Calculated properties

Task: estimate the PET-OMAD-S (machine-learned potential) result for Zn<sub>2</sub>PBr [P-4m2, no. 115].
Answer: bulk modulus 49 GPa

Task: estimate the PBEsol result for MgYAu<sub>2</sub> [Fm-3m, no. 225].
Answer: bulk modulus 95 GPa

Q: What does PBEsol give for In<sub>2</sub>CS [I-42d, no. 122]?
A: The bulk modulus is 86 GPa.

Task: estimate the SevenNet-l3i5 (machine-learned potential) result for ZnGaPO [Pca2<sub>1</sub>, no. 29].
Answer: bulk modulus 83 GPa

Q: What does PBEsol give for Pd<sub>4</sub>Ga [Cmmm, no. 65]?
A: The bulk modulus is 168 GPa.

Task: estimate the PBEsol result for Sc<sub>6</sub>N<sub>3</sub>S<sub>2</sub>O [C2/m, no. 12].
Answer: bulk modulus 159 GPa

Q: What does optB88-vdW give for Cs<sub>2</sub>CaH<sub>2</sub>F<sub>2</sub> [I4/mmm, no. 139]?
A: The bulk modulus is 27 GPa.

Q: What does HSE06 give for BaIr<sub>2</sub>Sb<sub>2</sub> [I4/mmm, no. 139]?
A: The bulk modulus is 76 GPa.

Task: estimate the PET-MAD-S 1.6+D3(BJ) (machine-learned potential) result for HHgCl<sub>3</sub> [P-1, no. 2].
Answer: bulk modulus 10 GPa

Q: What does PET-OMAD-S (machine-learned potential) give for ilmenite CdSnO<sub>3</sub> [R-3, no. 148]?
A: The bulk modulus is 139 GPa.
Experiment gives CdSnO3 (phase not stated) a bulk modulus of 185 GPa.

Task: estimate the PBEsol result for ordered Nb<sub>2</sub>W<sub>0.5</sub>Mo<sub>0.5</sub> [P-3m1, no. 164].
Answer: bulk modulus 218 GPa

Task: estimate the SevenNet-l3i5 (machine-learned potential) result for ordered Sr<sub>0.5</sub>Ca<sub>0.5</sub>HfO<sub>3</sub> [Pmc2<sub>1</sub>, no. 26].
Answer: bulk modulus 156 GPa